Calculated properties

Compound; Space group; Method; Result
Mg5IrAg; P4/mmm; r2SCAN; "average Mg Bader charge 1.46 e; average Ir Bader charge -4.77 e; average Ag Bader charge -2.54 e"
KAlO2 (potassium aluminate); Pbca; HSE06; "calculated min. direct gap 5.87 eV; calculated Eg^SOC 5.87 eV"